| Formula | Symmetry | System | Functional | Result | measured |
|---|---|---|---|---|---|
| Zr6CO | P312, trigonal | - | DFT (PBEsol) | atomic volume 18.0 Å³/atom | - |
| CdMg4SeTe4 | R-3m, rhombohedral | - | MACE-MPA-0 (machine-learned potential) | atomic volume 26.0 Å³/atom | - |
| IrCu5 | R-3m, rhombohedral | - | rev-vdW-DF2 | computed E_gap 0.00 eV | - |
| La3Tl | Pm-3m, cubic | (001) plane strained biaxially by +2.4% | CHGNet 0.3.0 (machine-learned potential) | elastic strain energy 0.246 meV atom⁻¹; half-trace of the in-plane stress tensor (compression negative) 0.042 GPa | - |
| titanium(III) nitride (TiN) | - | in the ZrN lattice | DFT (PBEsol) | c44 127.8 GPa; Poisson's ratio (Voigt–Reuss–Hill average) 0.128; polycrystalline longitudinal sound velocity 6.847 km/s; polycrystalline transverse sound velocity 4.473 km/s; Debye temperature derived from elastic moduli 641.0 K | unstrained TiN (B1, Fm-3m): Debye temperature 636 K (calorimetric, computed per mole of metal atoms, not per mole of all atoms, low-temperature specific heat); unstrained TiN (cubic, Fm-3m): Poisson's ratio 0.19 |
| TiAsCl | P3m1, trigonal | (0001) plane strained biaxially by -0.5% | PBE+D3(BJ) | lowest zone-center optical phonon frequency (negative if imaginary) 141.4 1/cm | - |
| MoNi | P4/mmm | - | PET-OMat-S (machine-learned potential) | c44 147.7 GPa; Poisson's ratio (Voigt–Reuss–Hill average) 0.327; polycrystalline longitudinal sound velocity 5.964 km/s; polycrystalline transverse sound velocity 3.022 km/s; Debye temperature derived from elastic moduli 427.6 K | - |
| GaB4P5 | Cm, monoclinic | [001], [010] shear strain component = +3.6% | GFN1-xTB (tight binding) | average electron effective mass 0.43 m₀ | - |
| Mg3HgSe2Te2 | Pmmm | - | PET-OMat-S (machine-learned potential) | atomic volume 25.0 Å³/atom | - |
| Co2NiAgAl4 | Pmmm, orthorhombic | -1% uniaxial strain parallel to [100] | DFT (PBEsol) | density of states within about 0.2 eV of the Fermi energy 0.438 states/eV per atom; spin polarisation near the Fermi level 6.14 %; maximum local spin moment 0.461 μB; elastic strain energy 0.526 meV atom⁻¹; tension-positive uniaxial stress -1.192 GPa | - |
| Ba2LaNbO6 | C2/m, monoclinic | (010) plane strained biaxially by +1.5% | AM05 | average electron effective mass 0.76 m₀ | - |
| Al2S2Te | I4_1md, tetragonal | in the Ga2S2Te lattice | TPSS | average electron effective mass 0.60 m₀ | - |